| Formula | Symmetry | System | Method | Remark | Surface energy [J/m^2] |
|---|---|---|---|---|---|
| Ru₂LaCa₂O₇ | No. 36 | (1 0 0) facet | r²SCAN+rVV10 | - | 1.10 |
| Sr₄GeS₂ | No. 141 | (0 0 1) facet | DFT (r2SCAN) | - | 0.67 |
| RuTeSe | No. 198 | (2 0 1) facet | DFT (r2SCAN) | - | 1.23 |
| TiBa₃O₅ | No. 140 | (1 1 2) facet | DFT (r2SCAN) | - | 0.75 |
| tetragonal zircon bismuth vanadium tetraoxide | No. 141 | (1 0 1) facet | DFT (r2SCAN) | - | 0.46 |
| dialuminum tritelluride | No. 122 | (0 0 1) facet | DFT (r2SCAN) | - | 0.13 |
| Bi₂RhNiY₂ | No. 115 | (1 1 0) facet, no spin | DFT (r2SCAN) | - | 1.09 |
| PtCa₄Ge₃ | No. 44 | (0 0 1) facet | DFT (r2SCAN) | - | 0.57 |
| MoLi₄O₅ | No. 15 | (1 1 1) facet | r²SCAN+U | - | 0.56 |
| MoWO₆ | No. 4 | (1 0 0) facet | DFT (r2SCAN) | may be polar | 1.75 |
| Ta₂Cr₂S₇ | No. 143 | (101̄1) facet | DFT (r2SCAN) | - | 0.61 |
| In₂Te | No. 164 | (011̄2) facet | r²SCAN+rVV10 | - | 0.44 |